{"formula": "HgBa2B2O6", "sg": "R-3m", "xc": "DFT (PBEsol)", "remark": "doubtful: it includes the strain energy of another functional's geometry", "formation energy per atom [eV per atom]": -2.31}
{"formula": "Hf4CN3", "sg": "C2/m", "case": "38% unlike-species pairs, C2/m ordering", "xc": "PET-OMAD-S (machine-learned potential)", "formation energy per atom [eV per atom]": -1.76}
{"formula": "Ga4BAs5", "sg": "R3m", "xc": "PET-OMAD-S (machine-learned potential)", "formation energy per atom [eV per atom]": -0.13}
{"formula": "ZrSi4C3Ge2", "sg": "P3m1", "xc": "rev-vdW-DF2", "formation energy per atom [eV per atom]": 0.04}
{"formula": "GaAlSbAs", "sg": "Cm", "xc": "DFT (r2SCAN)", "formation energy per atom [eV per atom]": -0.35}
{"formula": "TiZrSr2O6", "sg": "P4/mmm", "xc": "DFT (LDA)", "formation energy per atom [eV per atom]": -3.60}
{"formula": "ZrHfSiGeO8", "sg": "Imm2", "xc": "DFT (PBEsol)", "formation energy per atom [eV per atom]": -2.81}
{"formula": "AgCaLaTeO6", "sg": "F-43m", "xc": "MACE-MPA-0 (machine-learned potential)", "formation energy per atom [eV per atom]": -1.86}
{"formula": "AlZr2", "sg": "I4/mcm", "xc": "PET-OMat-S (machine-learned potential)", "formation energy per atom [eV per atom]": -0.32}
{"formula": "Sn2CuAu", "sg": "Pnnm", "xc": "TPSS", "remark": "doubtful: it includes the strain energy of another functional's geometry", "formation energy per atom [eV per atom]": -0.08}
{"formula": "beta-tritin tetranitride", "xc": "optB88-vdW", "remark": "doubtful: it includes the strain energy of another functional's geometry", "formation energy per atom [eV per atom]": 0.22}
{"formula": "AlGa2Sb3", "sg": "Cm", "xc": "DFT (PBE)", "formation energy per atom [eV per atom]": -0.15}
{"formula": "Zn2SSe", "sg": "P3m1", "xc": "DFT (PBE)", "formation energy per atom [eV per atom]": -0.74}
{"formula": "TiHfSn2O6", "sg": "Fm-3m", "xc": "DFT (r2SCAN)", "formation energy per atom [eV per atom]": -2.52}
{"formula": "ZrHfSrBaO6", "sg": "Pmmm", "xc": "DFT (PBE)", "remark": "doubtful: it includes the strain energy of another functional's geometry", "formation energy per atom [eV per atom]": -3.34}
{"formula": "InZn8Y2Li", "sg": "Pmmm", "xc": "DFT (PBE)", "formation energy per atom [eV per atom]": -0.27}